Simulation summary

Within HSE06 hybrid DFT, BiYK2S4 (space group #10) (+2.25% uniaxial strain along [100]) is found to have a longest Y bond length in the first coordination shell of 2.790 Å and an average strain perpendicular to the loading direction of -0.557 %.

Ba2CoIr3Cu2 (space group Pm) was studied in HSE06 hybrid DFT, where its density of states within about 0.4 eV of the Fermi energy equals 0.271 states/eV per atom, its electron spin polarization in an energy window around E_F equals -21.15 %, its maximum site-projected spin moment equals 2.251 μ_B and its mixing enthalpy with respect to R3m BaIr2Cu and R3m BaCo2Cu equals -84.59 meV atom⁻¹.

Within DFT (PBEsol), Sc2AlN3 (space group P-3m1) is found to have a bulk modulus B of 225 GPa.

BeLiN (space group #14) was studied in PET-OMat-S (machine-learned potential), where its formation energy from the elements equals -0.93 eV atom⁻¹.